r2SCAN+U shifted to the HSE06 gap gives RbMn3O8 in No. 12 a direct optical absorption coefficient α at λ = 589 nm of 16 per μm.
r2SCAN shifted to the HSE06 gap predicts that Rb3AuGe4 in No. 59 has a direct optical absorption coefficient α at λ = 589 nm of 24 per μm and a maximum theoretical PV efficiency for a 0.5-micrometer-thick absorber (direct absorption only) of 26.5 %.
r2SCAN+rVV10 shifted to the HSE06 gap gives Cs4NiAs2 in R-3m a direct optical absorption coefficient α at λ = 589 nm of 6.9 per μm.
r2SCAN shifted to the HSE06 gap predicts that Mg3CrN3 in No. 63 has a direct optical absorption coefficient α at λ = 589 nm of 24 per μm.
r2SCAN+rVV10 shifted to the HSE06 gap predicts that KCuI2Br6 in P-1 has a direct optical absorption coefficient α at λ = 589 nm of 11 per μm.
r2SCAN+rVV10 shifted to the HSE06 gap gives Os2NBr8 in No. 12 a direct optical absorption coefficient α at λ = 589 nm of 27 per μm.
r2SCAN shifted to the HSE06 gap predicts that Au2Am(SO4)4 in C2/m has a direct optical absorption coefficient α at λ = 589 nm of 23 per μm.
r2SCAN+U shifted to the HSE06 gap predicts that Mn15O28 in P-1 has a direct optical absorption coefficient α at λ = 589 nm of 16 per μm.
r2SCAN shifted to the HSE06 gap predicts that Sr2BiPtO6 in No. 12 has a direct optical absorption coefficient α at λ = 589 nm of 11 per μm.
r2SCAN+rVV10 shifted to the HSE06 gap predicts that BaLaMnTe4 in No. 11 has a direct optical absorption coefficient α at λ = 589 nm of 14 per μm.
r2SCAN+rVV10 shifted to the HSE06 gap gives (C6H6O2)(C10H2N4) in No. 2 a direct optical absorption coefficient α at λ = 589 nm of 5.1 per μm.
r2SCAN+rVV10 shifted to the HSE06 gap predicts that Sr2Te2S5 in No. 2 has a direct optical absorption coefficient α at λ = 589 nm of 29 per μm.
r2SCAN+rVV10 shifted to the HSE06 gap predicts that Na3ErSb2Te6 in No. 12 has a direct optical absorption coefficient α at λ = 589 nm of 23 per μm.
r2SCAN+U shifted to the HSE06 gap predicts that Li4MnFeO6 in No. 5 has a direct optical absorption coefficient α at λ = 589 nm of 11 per μm.
r2SCAN+rVV10 shifted to the HSE06 gap predicts that ErW(CN)8·4H2O in P4/nmm (remark: 4f levels left out) has a direct optical absorption coefficient α at λ = 589 nm of 4.3 per μm.
r2SCAN+rVV10 shifted to the HSE06 gap gives PbY2Br2 in No. 166 a direct optical absorption coefficient α at λ = 589 nm of 19 per μm.